C$_6$H$_8$N$_2$O$_2$ (P2$_1$/c, #14) (under 4 GPa pressure) was studied in r²SCAN+D3(BJ), where its calculated smallest direct gap equals 2.337 eV. Se$_2$Sr (Pnma, #62) was studied in MACE-MPA-0 (machine-learned potential) (remark: doubtful), where its volume equals 30.1 Å³ per atom. Al$_2$As$_3$In (Cm, #8) (Cm-ordered) was studied in DFT (r2SCAN), where its onset of strong absorption (10 per μm) equals 2.676 eV, its reflectance at 589 nm equals 31.51 %, its refractive index at 589 nm equals 3.548, its extinction coefficient at 589 nm equals 0.192, its refractive index at 193 nm equals 1.343 and its extinction coefficient at 193 nm equals 2.658. BrH$_4$K$_5$ (R$\bar{3}$m, #166) was studied in WC (remark: doubtful), where its hole mass (harmonic mean over directions) equals 1.694 m_e. Within hybrid DFT (HSE06), NiRhTa$_5$V (Pmm2, #25) is found to have a calculated band gap of 0.00 eV. Within r²SCAN+rVV10, carbon dioxide (C2/m, #12) (remark: doubtful) is found to have a mean electron effective mass of 1.28 electron masses. Within DFT (r2SCAN), Ba$_2$Bi$_4$CaCu$_4$Sr (C2/m, #12) is found to have a mean distance from the Cu site to its 7 nearest neighbours of 3.123 Å. Within DFT (r2SCAN), InSn$_4$Sr (Immm, #71) is found to have a reflectance at 589 nm of 71.11 %, a refractive index at 589 nm of 2.443, an extinction coefficient at 589 nm of 4.688, a refractive index at 193 nm of 0.570 and an extinction coefficient at 193 nm of 2.043. Within hybrid DFT (HSE06), AsLaPd (I4$_1$md, #109) is found to have a lowest optical phonon at the zone centre (negative if imaginary) of 46.11 cm⁻¹. MnFe6 (C2/m) was studied in MEAM (force field) (remark: not the ground state), where its bulk modulus equals 165 GPa. TiBi2AlO6 (#146) was studied in DFT (r2SCAN), where its volume equals 11.9 Å³ per atom. Co$_3$Cr$_2$Ir$_3$ (Fmmm, #69) was studied in DFT (PBEsol) (remark: doubtful), where its volume equals 12.0 Å³ per atom. Nb3Pt4 (I4/mmm) was studied in PET-OMAD-S (machine-learned potential), where its volume equals 16.3 Å³ per atom. Within DFT (LDA), Au$_5$CaPb$_2$ (Immm, #71) is found to have a density of states within about 0.2 eV of the Fermi level of 0.326 states/eV per atom. Within v2-sregTM, Pd$_2$Sn$_3$ (P6$_3$/mmc, #194) is found to have a density of states within about 0.2 eV of the Fermi level of 0.327 states/eV per atom. Se$_5$Te$_3$W$_4$ (P3m1, #156) (biaxial ε$_∥$ = +2%, (0001) plane) was studied in DFT (LDA), where its volume equals 21.7 Å³ per atom. pyrite-type N$_2$Si (ε_[001] = +2.4%, uniaxial) was studied in HSE06+BSE, where its refractive index at 589 nm with excitons equals 2.347. Within DFT (r2SCAN), CaPb$_2$ (R$\bar{3}$m, #166) is found to have a density of states within about 0.2 eV of the Fermi level of 0.169 states/eV per atom and a mean Fermi velocity of 4.659 10⁵ m/s. Within hybrid DFT (HSE06), C$_2$UV (Pnma, #62) (ε_[001] = +2.25%, uniaxial) is found to have a density of states within about 0.4 eV of the Fermi level of 0.556 states/eV per atom. AsGaN$_3$Sc$_3$ (P3m1, #156) was studied in DFT (r2SCAN), where its density equals 4.110 g/cm³, its mean distance to the nearest neighbour equals 2.123 Å, its lattice constant a equals 3.582 Å, its lattice constant c equals 11.69 Å and its mean distance from the Sc site to its first shell of neighbours equals 2.131 Å. Within DFT (r2SCAN), Ag$_2$Mg$_3$Pt (P4/mmm, #123) is found to have a volume of 17.1 Å³ per atom. InB2NSb2 (P3m1) was studied in DFT (LDA) (remark: without LO-TO splitting), where its highest zone-center phonon frequency equals 898 cm⁻¹. Within r²SCAN+rVV10, NiPt3O8 (P-3m1) (+1.5% biaxial strain in the (0001) plane) is found to have a hole mass (harmonic mean over directions) of 2.465 m_e, an energy relative to the unstrained cell of 6.453 meV/atom and a mean in-plane stress, positive in tension of 6.367 GPa. Within DFT (r2SCAN), As$_2$Hf$_3$Sb$_2$Zr (P$\bar{6}$m2, #187) is found to have a calculated band gap of 0.00 eV. Within DFT (PBEsol), F$_3$O$_3$TeTl$_3$ (R3, #146) (remark: doubtful) is found to have a hole mass (harmonic mean over directions) of 3.739 m_e. RbNaO6 (C2/m) was studied in MACE-MPA-0 (machine-learned potential) (remark: doubtful: it relaxed to a cell whose proportions differ from the given one's by over 8%), where its lowest optical phonon at the zone centre (negative if imaginary) equals -126.5 cm⁻¹. CuFePd$_3$ (Cmcm, #63) was studied in hybrid DFT (HSE06), where its net magnetic moment equals 0.88 μB per atom. Sc3VC2P2 (P-3m1) was studied in DFT (PBEsol), where its volume equals 13.8 Å³ per atom. Mo2Re2SSe7 (Cm) (+1.6% uniaxial strain along [001], other dimensions held) was studied in rev-vdW-DF2, where its density of states within about 0.4 eV of the Fermi level equals 0.195 states/eV per atom, its energy relative to the unstrained cell equals 2.400 meV/atom and its uniaxial stress, positive in tension equals 2.456 GPa. Ag$_2$AlCa$_2$Sn$_3$ (Cm, #8) (under 0.5 GPa pressure) was studied in DFT (r2SCAN), where its density of states within about 0.2 eV of the Fermi level equals 0.387 states/eV per atom, its shear modulus (Hill average) equals 19.84 GPa, its Young's modulus (Hill average) equals 53.41 GPa, its Poisson's ratio (Hill average) equals 0.346, its longitudinal speed of sound in a polycrystal equals 3.755 km/s and its transverse speed of sound in a polycrystal equals 1.823 km/s. Within PET-OMat-S (machine-learned potential), Cs2PtBi2 (Cmcm) is found to have a bulk modulus of 14 GPa. Within vdW-DF2, fluorine (R$\bar{3}$m, #166) (under 2 GPa pressure) (remark: doubtful) is found to have a hole mass (harmonic mean over directions) of 2.851 m_e.